Computed values

Formula  Space group  Functional  Formation energy from the elements [eV/atom]
UB2C  Pmma, orthorhombic  DFT-r2SCAN  -0.45